Relaxed structures from a DFT study of Cu on Ga's site at the Ga core of the 30° Shockley partial in GaP (F-43m)

They can include metastable forms and reference structures, such as a clean host or a free molecule. Learned potentials proposed many of the starting structures, and made any amorphous part.

The defect in the dipole's cell (CuGa287P288), relaxed in r2SCAN:
576
Lattice="20.6184 -18.908 0.9328 19.5518 18.908 -0.8187 0 0 15.4207" pbc="T T T"
P 12.014 9.043 -0.341
Ga 27.629 9.818 -0.262
P 16.534 5.897 -0.171
Ga 25.455 6.664 -0.171
P 18.74 9.033 -0.156
P 25.414 9.025 -0.195
Ga 14.26 9.821 -0.224
P 14.283 12.189 -0.203
P 21.07 2.743 -0.056
Ga 16.598 3.54 -0.104
Ga 23.289 3.528 -0.071
P 23.23 5.887 -0.133
Ga 18.767 6.674 -0.138
Ga 20.97 9.812 -0.148
P 20.968 12.174 -0.12
Ga 16.527 12.97 -0.13
Ga 23.191 12.956 -0.145
P 23.21 15.317 -0.077
P 16.586 15.334 -0.049
Ga 18.83 16.133 -0.024
P 12.471 -0.442 0.142
P 18.972 -0.398 0.073
Ga 14.626 0.396 0.057
Ga 21.189 0.387 0.063
Ga 25.838 -2.744 0.245
Ga 12.492 -2.81 0.278
P 28.168 -6.674 0.393
P 30.424 -3.458 0.393
Ga 10.315 -6.061 0.451
Ga 30.407 -5.849 0.485
P 10.345 -3.745 0.455
P 8.07 -6.744 0.572
Ga 5.862 -2.792 0.685
Ga 32.698 -2.759 0.785
P 5.904 -0.413 0.82
Ga 3.756 0.423 0.923
P 32.957 -0.401 1.115
P 39.628 -0.405 1.057
Ga 37.424 0.405 1.113
P 4.058 2.772 1.15
Ga 6.328 3.541 1.217
P 6.383 5.903 1.319
Ga 33.162 3.615 1.377
Ga 30.977 0.715 1.461
P 33.201 5.962 1.471
Ga 8.638 6.658 1.502
P 9.212 -0.602 1.614
P 10.985 2.696 1.626
P 30.957 2.958 1.64
P 28.749 9.055 1.64
Ga 10.893 9.852 1.562
Ga 13.213 3.529 1.736
P 13.162 5.891 1.662
P 26.577 5.893 1.74
Ga 15.401 6.676 1.742
Ga 28.801 6.693 1.683
P 15.385 9.04 1.717
Ga 24.306 9.806 1.741
P 17.723 2.747 1.847
Ga 26.636 3.527 1.843
P 19.886 5.889 1.798
Ga 22.115 6.667 1.793
P 22.082 9.027 1.775
Ga 17.623 9.818 1.769
P 17.636 12.182 1.798
P 24.295 12.166 1.764
Ga 19.869 12.967 1.817
P 24.411 2.749 1.855
Ga 19.949 3.53 1.859
P 19.916 15.329 1.894
Ga 22.145 16.128 1.878
P 15.651 -0.399 2.037
P 22.337 -0.403 1.992
P 29.002 -0.361 1.979
Ga 11.304 0.372 1.996
Ga 17.863 0.393 1.998
Ga 24.551 0.397 1.974
P 18.008 -16.137 2.11
Ga 20.234 -15.341 2.081
P 20.238 -3.542 2.113
Ga 15.777 -2.758 2.135
Ga 22.462 -2.758 2.12
P 20.296 -12.98 2.159
Ga 15.857 -12.178 2.211
Ga 22.527 -12.195 2.172
P 15.869 -9.822 2.241
P 22.552 -9.832 2.202
Ga 18.087 -9.042 2.2
Ga 24.788 -9.05 2.248
P 18.069 -6.683 2.187
P 24.785 -6.684 2.225
Ga 20.291 -5.901 2.174
P 13.572 -3.561 2.222
P 26.994 -3.525 2.212
Ga 13.61 -5.922 2.263
Ga 27.023 -5.892 2.295
Ga 9.189 -2.891 2.307
Ga 29.235 -2.712 2.261
P 29.278 -9.868 2.396
Ga 11.415 -9.079 2.376
P 11.404 -6.726 2.397
P 31.529 -6.673 2.449
Ga 6.959 -5.964 2.511
Ga 33.78 -5.918 2.647
P 6.973 -3.61 2.559
Ga 7.212 0.389 2.627
P 33.824 -3.549 2.723
Ga 36.087 -2.771 2.813
P 2.728 -0.409 2.855
Ga 0.531 0.405 2.908
P 36.263 -0.402 3.01
Ga 34.083 0.463 3.079
P 7.498 2.709 3.132
P 34.225 2.81 3.306
Ga 32.044 6.708 3.418
Ga 9.779 3.443 3.479
Cu 29.885 3.602 3.532
P 9.774 5.833 3.461
P 29.895 5.856 3.541
P 12.014 9.04 3.516
Ga 12.013 6.66 3.564
Ga 14.257 9.826 3.632
Ga 27.642 9.827 3.577
P 14.35 2.742 3.706
P 27.792 2.808 3.73
P 16.529 5.889 3.685
P 23.235 5.889 3.717
Ga 18.764 6.67 3.718
Ga 25.461 6.671 3.666
P 18.742 9.032 3.699
P 25.422 9.034 3.656
Ga 20.973 9.814 3.706
P 14.275 12.196 3.654
P 20.98 12.179 3.733
Ga 16.519 12.972 3.724
Ga 23.207 12.966 3.707
P 21.074 2.745 3.796
Ga 16.589 3.529 3.754
Ga 23.292 3.528 3.774
P 16.568 15.337 3.804
P 23.256 15.332 3.775
Ga 18.811 16.131 3.83
P 19.006 -0.401 3.917
P 25.653 -0.413 3.926
Ga 14.475 0.391 3.935
Ga 21.212 0.389 3.903
Ga 27.816 0.501 3.866
P 21.332 -16.137 4.002
Ga 23.571 -15.341 4.017
Ga 19.115 -2.758 4.031
P 12.231 -0.418 4.04
Ga 16.898 -15.335 4.052
P 16.958 -12.974 4.126
P 23.639 -12.981 4.103
Ga 19.18 -12.192 4.094
P 19.198 -9.83 4.125
Ga 21.425 -9.048 4.126
P 21.412 -6.688 4.111
Ga 16.952 -5.905 4.116
Ga 23.643 -5.909 4.138
P 23.594 -3.55 4.069
P 16.902 -3.547 4.059
Ga 12.439 -2.773 4.137
Ga 25.824 -2.758 4.106
Ga 25.881 -12.203 4.169
P 25.913 -9.836 4.19
Ga 14.753 -9.052 4.18
P 14.74 -6.695 4.173
P 12.55 -9.849 4.263
Ga 28.156 -9.053 4.297
P 28.166 -6.675 4.251
Ga 10.26 -5.904 4.313
Ga 30.406 -5.856 4.345
P 10.221 -3.51 4.325
P 30.422 -3.466 4.263
P 8.062 -6.723 4.424
Ga 5.936 -2.792 4.534
Ga 32.692 -2.744 4.648
P 6.184 -0.424 4.629
Ga 3.938 0.396 4.744
P 39.557 -0.406 4.912
P 32.92 -0.38 4.972
Ga 37.356 0.41 4.971
P 4.089 2.758 4.995
Ga 6.346 3.53 5.057
P 6.393 5.897 5.162
Ga 33.15 3.623 5.287
P 33.198 5.967 5.323
P 30.938 2.955 5.427
Ga 8.643 6.658 5.35
Ga 28.795 6.698 5.422
Ga 10.893 9.854 5.418
Ga 30.961 0.721 5.506
P 10.944 2.672 5.506
P 13.151 5.874 5.521
P 28.746 9.058 5.486
Ga 13.194 3.505 5.601
Ga 26.607 3.53 5.594
P 26.573 5.898 5.583
Ga 15.394 6.667 5.596
Ga 22.116 6.665 5.642
P 15.382 9.033 5.569
P 22.081 9.025 5.629
Ga 17.622 9.815 5.621
Ga 24.305 9.801 5.591
P 17.637 12.18 5.647
P 24.29 12.16 5.624
P 17.729 2.747 5.698
P 24.393 2.747 5.714
Ga 19.953 3.529 5.712
P 19.888 5.887 5.651
Ga 19.871 12.967 5.666
P 19.921 15.33 5.735
Ga 22.15 16.134 5.716
P 15.672 -0.405 5.834
P 28.97 -0.377 5.828
Ga 17.878 0.391 5.819
Ga 24.511 0.394 5.824
Ga 20.221 -15.34 5.936
P 22.308 -0.408 5.852
P 17.992 -16.136 5.963
P 20.289 -12.98 6.014
Ga 22.52 -12.191 6.029
P 18.065 -6.685 6.048
Ga 20.287 -5.904 6.033
P 13.575 -3.567 6.044
P 20.231 -3.546 5.973
Ga 15.779 -2.763 5.974
Ga 22.453 -2.762 5.976
Ga 11.176 0.363 6.045
Ga 15.856 -12.179 6.071
P 15.867 -9.822 6.101
P 22.548 -9.83 6.058
Ga 24.784 -9.05 6.106
Ga 18.085 -9.044 6.059
P 24.781 -6.686 6.082
Ga 13.614 -5.927 6.1
P 26.986 -3.53 6.071
Ga 29.228 -2.723 6.133
P 29.28 -9.868 6.249
Ga 11.414 -9.084 6.183
P 11.407 -6.732 6.188
Ga 27.018 -5.896 6.155
P 31.528 -6.672 6.308
Ga 6.953 -5.976 6.375
Ga 9.158 -2.889 6.374
Ga 33.776 -5.903 6.506
P 6.95 -3.627 6.452
P 33.814 -3.532 6.59
P 2.754 -0.401 6.64
Ga 36.08 -2.765 6.673
Ga 0.548 0.405 6.707
Ga 7.083 0.407 6.68
P 36.232 -0.398 6.884
Ga 34.028 0.444 6.989
P 7.462 2.737 7.009
P 9.156 -0.596 7.061
P 34.24 2.795 7.178
Ga 9.756 3.463 7.348
P 9.766 5.846 7.319
Ga 32.08 6.73 7.271
Ga 29.876 3.624 7.399
P 29.86 5.973 7.386
Ga 12.01 6.664 7.42
P 12.015 9.042 7.37
Ga 27.629 9.817 7.422
P 16.535 5.896 7.539
Ga 25.454 6.666 7.508
P 25.414 9.026 7.511
Ga 14.259 9.825 7.483
P 14.282 12.195 7.501
P 14.374 2.741 7.559
P 27.694 2.784 7.56
Ga 16.599 3.539 7.606
Ga 23.284 3.527 7.632
P 23.229 5.886 7.572
Ga 18.768 6.673 7.571
P 18.741 9.033 7.553
Ga 20.971 9.812 7.559
P 20.969 12.174 7.588
Ga 16.527 12.971 7.575
Ga 23.192 12.955 7.562
P 16.586 15.334 7.649
P 23.211 15.317 7.631
Ga 27.808 0.441 7.711
P 21.067 2.742 7.656
Ga 18.83 16.134 7.679
P 21.338 -16.139 7.844
P 18.97 -0.4 7.78
P 25.625 -0.401 7.764
Ga 14.628 0.396 7.768
Ga 21.186 0.385 7.765
Ga 16.905 -15.339 7.916
Ga 23.578 -15.344 7.858
P 23.642 -12.984 7.949
P 16.885 -3.543 7.916
P 23.59 -3.548 7.923
Ga 19.102 -2.757 7.887
P 12.472 -0.443 7.853
P 16.96 -12.978 7.983
Ga 19.181 -12.193 7.952
Ga 25.887 -12.213 8.017
P 19.2 -9.832 7.981
P 25.915 -9.843 8.043
Ga 14.743 -9.048 8.036
Ga 21.426 -9.049 7.983
P 14.723 -6.689 8.031
P 21.413 -6.689 7.966
Ga 16.941 -5.903 7.973
Ga 23.642 -5.907 7.993
Ga 12.493 -2.81 7.988
Ga 25.817 -2.751 7.96
P 12.523 -9.82 8.118
P 28.165 -6.678 8.108
P 30.424 -3.463 8.125
Ga 28.157 -9.057 8.152
Ga 10.315 -6.062 8.157
Ga 30.404 -5.851 8.203
P 10.345 -3.745 8.165
P 8.07 -6.744 8.277
Ga 5.863 -2.793 8.393
Ga 32.692 -2.699 8.523
P 5.905 -0.414 8.526
Ga 3.756 0.423 8.627
P 39.624 -0.404 8.748
Ga 37.418 0.403 8.798
P 32.847 -0.346 8.891
P 4.059 2.771 8.858
Ga 6.329 3.54 8.926
P 6.384 5.903 9.029
Ga 33.157 3.611 9.137
P 33.197 5.958 9.179
Ga 8.639 6.658 9.212
P 9.212 -0.602 9.325
P 10.985 2.696 9.336
P 30.944 2.9 9.327
Ga 28.757 6.738 9.323
P 28.741 9.083 9.344
Ga 10.894 9.853 9.274
Ga 13.214 3.528 9.447
P 13.162 5.891 9.372
P 26.558 5.906 9.444
P 15.386 9.04 9.424
Ga 24.306 9.807 9.446
Ga 26.612 3.546 9.506
P 19.888 5.888 9.508
Ga 15.402 6.676 9.45
Ga 22.115 6.668 9.499
P 22.082 9.028 9.485
Ga 17.624 9.819 9.477
P 17.637 12.182 9.504
P 24.295 12.166 9.473
Ga 19.869 12.967 9.525
P 28.878 -0.391 9.637
P 17.724 2.747 9.559
P 24.402 2.749 9.569
Ga 19.949 3.529 9.572
P 19.917 15.33 9.599
Ga 22.145 16.128 9.586
P 15.654 -0.399 9.748
P 22.315 -0.405 9.704
Ga 11.304 0.372 9.706
Ga 17.867 0.392 9.71
Ga 24.519 0.394 9.684
P 18.014 -16.141 9.815
Ga 20.236 -15.344 9.789
P 20.232 -3.545 9.824
Ga 15.778 -2.758 9.846
Ga 22.454 -2.761 9.831
P 20.296 -12.983 9.868
Ga 15.86 -12.18 9.924
Ga 22.526 -12.198 9.882
P 22.549 -9.836 9.913
Ga 18.085 -9.044 9.911
P 18.065 -6.685 9.898
P 24.776 -6.692 9.936
Ga 20.288 -5.903 9.885
P 13.573 -3.561 9.933
P 26.969 -3.54 9.924
Ga 30.93 0.644 9.945
P 15.866 -9.824 9.951
Ga 24.783 -9.055 9.959
Ga 13.611 -5.921 9.972
Ga 27.011 -5.902 10.008
Ga 9.189 -2.892 10.016
Ga 29.197 -2.711 9.97
P 29.279 -9.868 10.106
Ga 11.417 -9.074 10.077
P 11.403 -6.723 10.107
P 31.533 -6.673 10.161
Ga 6.959 -5.965 10.217
P 6.973 -3.611 10.268
Ga 7.21 0.389 10.337
Ga 33.785 -5.913 10.353
P 33.839 -3.548 10.427
Ga 36.104 -2.775 10.52
P 2.73 -0.41 10.558
Ga 0.534 0.404 10.605
P 36.331 -0.416 10.712
Ga 34.143 0.379 10.787
P 7.498 2.708 10.843
P 34.252 2.762 11.013
Ga 32.095 6.725 11.13
Ga 9.778 3.442 11.189
P 9.774 5.832 11.171
P 12.016 9.039 11.226
Ga 29.889 3.708 11.267
P 29.856 6.028 11.253
Ga 12.013 6.659 11.275
Ga 14.259 9.822 11.34
Ga 27.633 9.836 11.29
P 14.35 2.742 11.417
P 27.73 2.766 11.43
P 16.529 5.89 11.395
P 23.232 5.891 11.43
Ga 18.765 6.671 11.428
Ga 25.451 6.68 11.379
P 18.741 9.034 11.409
P 25.418 9.039 11.368
Ga 20.973 9.816 11.416
P 14.281 12.19 11.358
P 20.979 12.18 11.443
Ga 16.523 12.967 11.434
Ga 23.206 12.966 11.418
P 21.077 2.745 11.511
Ga 16.588 3.529 11.465
Ga 23.293 3.532 11.492
P 16.579 15.329 11.513
P 23.253 15.333 11.485
Ga 18.818 16.128 11.54
P 19.007 -0.401 11.634
P 25.613 -0.402 11.642
Ga 14.476 0.391 11.646
Ga 21.214 0.39 11.625
Ga 27.806 0.39 11.583
P 21.338 -16.138 11.708
Ga 23.575 -15.341 11.725
Ga 19.115 -2.758 11.744
Ga 16.907 -15.342 11.758
P 16.963 -12.979 11.834
P 23.642 -12.981 11.812
Ga 19.184 -12.193 11.804
P 19.199 -9.831 11.836
Ga 21.426 -9.048 11.837
P 21.411 -6.688 11.822
Ga 16.953 -5.906 11.828
Ga 23.641 -5.908 11.849
P 16.902 -3.547 11.77
P 23.588 -3.549 11.781
Ga 12.439 -2.772 11.848
Ga 25.815 -2.753 11.818
P 12.232 -0.418 11.751
Ga 25.883 -12.201 11.879
P 25.916 -9.834 11.9
Ga 14.757 -9.05 11.892
P 14.738 -6.695 11.884
P 12.545 -9.84 11.974
Ga 28.159 -9.049 12.007
P 28.171 -6.67 11.959
Ga 10.26 -5.902 12.024
Ga 30.411 -5.837 12.049
P 10.22 -3.509 12.035
P 30.44 -3.446 11.959
P 8.06 -6.717 12.136
Ga 5.934 -2.793 12.244
P 6.18 -0.424 12.339
Ga 32.732 -2.734 12.358
Ga 31.016 0.64 12.439
Ga 3.933 0.395 12.454
P 39.59 -0.41 12.621
P 33.069 -0.41 12.735
Ga 37.4 0.405 12.674
P 4.088 2.758 12.706
Ga 6.346 3.529 12.768
P 6.393 5.897 12.873
Ga 33.192 3.619 12.965
P 33.21 5.963 13.036
P 30.997 2.882 13.135
Ga 8.643 6.659 13.06
Ga 10.894 9.856 13.126
P 10.942 2.672 13.216
P 13.15 5.874 13.232
Ga 28.759 6.739 13.213
P 28.741 9.083 13.208
Ga 13.193 3.505 13.312
P 26.559 5.907 13.303
Ga 15.394 6.667 13.307
P 15.382 9.033 13.28
P 22.08 9.027 13.341
Ga 17.622 9.815 13.333
Ga 24.304 9.803 13.309
P 24.289 12.161 13.336
P 17.728 2.748 13.409
P 24.407 2.75 13.428
Ga 19.952 3.531 13.424
Ga 26.617 3.546 13.354
P 19.888 5.889 13.363
Ga 22.115 6.667 13.358
P 17.637 12.179 13.361
Ga 19.87 12.967 13.379
Ga 22.149 16.134 13.429
P 15.673 -0.404 13.546
P 29.084 -0.332 13.486
Ga 17.877 0.393 13.533
P 19.92 15.331 13.45
Ga 20.233 -15.339 13.643
P 22.319 -0.402 13.577
Ga 24.526 0.395 13.561
P 18.01 -16.138 13.666
P 20.295 -12.978 13.724
Ga 22.524 -12.188 13.738
Ga 20.29 -5.901 13.744
P 20.234 -3.542 13.686
Ga 15.78 -2.762 13.686
Ga 22.458 -2.759 13.691
Ga 15.87 -12.176 13.778
P 15.87 -9.82 13.812
P 22.551 -9.827 13.767
Ga 18.089 -9.041 13.769
Ga 24.788 -9.046 13.815
P 18.067 -6.682 13.759
P 24.786 -6.681 13.79
Ga 13.615 -5.925 13.813
P 13.575 -3.566 13.755
P 26.998 -3.519 13.773
Ga 29.232 -2.674 13.806
Ga 11.175 0.363 13.755
Ga 11.418 -9.078 13.904
P 11.406 -6.728 13.899
Ga 27.025 -5.886 13.859
P 29.281 -9.868 13.958
P 31.531 -6.67 14.013
Ga 6.952 -5.976 14.091
Ga 9.156 -2.889 14.085
Ga 33.785 -5.922 14.214
P 6.948 -3.626 14.164
P 33.839 -3.559 14.291
Ga 36.1 -2.773 14.385
P 2.756 -0.401 14.357
Ga 0.551 0.405 14.428
Ga 7.08 0.407 14.391
P 36.314 -0.411 14.6
Ga 34.136 0.434 14.659
P 7.46 2.736 14.72
P 9.154 -0.596 14.771
P 34.267 2.788 14.862
P 9.765 5.846 15.029
Ga 32.089 6.731 14.987
Ga 9.755 3.462 15.058
Ga 29.911 3.614 15.102
P 29.875 5.966 15.108
Ga 12.009 6.664 15.13
P 14.372 2.742 15.27
P 27.725 2.789 15.29
Ga 27.903 0.447 15.388
P 25.697 -0.39 15.484
P 21.338 -16.138 15.558
Ga 16.924 -15.336 15.613
Ga 23.578 -15.344 15.571
P 16.886 -3.541 15.627
P 23.606 -3.539 15.635
Ga 19.103 -2.755 15.599
P 16.967 -12.975 15.692
P 23.643 -12.983 15.66
Ga 19.187 -12.19 15.661
Ga 25.887 -12.211 15.728
P 19.205 -9.828 15.691
Ga 14.746 -9.046 15.748
Ga 21.431 -9.044 15.693
P 14.724 -6.687 15.742
P 21.42 -6.683 15.677
Ga 16.942 -5.901 15.684
Ga 23.651 -5.9 15.703
P 12.526 -9.819 15.831
P 25.916 -9.84 15.752
Ga 28.158 -9.055 15.86
